Simulation summary

r2SCAN+rVV10 predicts that the reaction O-H* + O-Y(OH)2* → (O)2Y(OH)* + H2O (condensation; following O-H* + YCp3 → O-Y(C5H5)2* + CpH and then O-Y(C5H5)2* + H2O → O-Y(C5H5)(OH)* + CpH and then O-Y(C5H5)(OH)* + H2O → O-Y(OH)2* + CpH; the grafted Y is bonded to two O and one OH of the surface) on amorphous SiO2 with a surface OH density of 4.1 nm⁻² (1.45 nm² supercell) (remark: a surface group had already gained or lost an atom, unlike in the equation; may be largely strain; one patch of a glass that a learned potential made; the starting fragment isn't quite the equation's) has a final length of the Y-O bond formed in the reaction of 2.15 Å.